DFT results

Crystal & System & Theory & Remark & CTL (0/-1) referenced to the VBM of single-layer WS$_2$ [eV] \\
\hline
hydrogen interstitial (H_i) in the vicinity of the monolayer WS$_2$/a-HfO$_2$ interface & interface 2, 0.4 Å deep in monolayer WS$_2$, binds 1 O when in charge state +1 and 1 Hf when in charge state -1 & TASK & one site in one model; a metastable level in HSE06; the same calculation in HSE06 missed its lab check & 1.15 \\